* 4H-carborundum [No. 186], hydrogen in an interstitial position (H_i), total spin moment of 1 μB in the 0 charge state and 0 μB in the -1 charge state, with a metastable structure in the -1 charge state: r2SCAN (remark: one charge is never the lowest (negative U)) ΔQ (0/-1) 1.05 amu^½ Å, largest single-atom relaxation between charge states 0 and -1 0.12 Å
* α-aluminum(III) oxide, ruthenium in an interstitial position (Ru_i), overall spin moment 2 μB when the defect charge is +4, 1 μB when it is +3: DD-r2SCAN (remark: the same atoms are lower as another defect; it has rearranged away from the named sites; an unsure charge correction) ΔQ (+4/+3) 1.12 amu^½ Å, largest single-atom relaxation between charge states +4 and +3 0.10 Å
* monoclinic hafnium(IV) oxide, gold substitutional on hafnium (AuHf), overall spin moment 0 μB when the defect charge is -1, 1 μB when it is -2: HISS ΔQ (-1/-2) 2.69 amu^½ Å, largest single-atom relaxation between charge states -1 and -2 0.17 Å
* interstitial H near the interfaces of the ZrO2/SiO2/Si(001) structure, 1.0 Å into the Si from interface 1, the upper (001) face of Si against SiO2, bonded to 2 Si at charge +1, bonded to 1 Zr at charge -1: HSE06 (remark: one site in one model; its depth differs with its charge; this method missed its lab check; includes rebonding) ΔQ (+1/-1) 10.2 amu^½ Å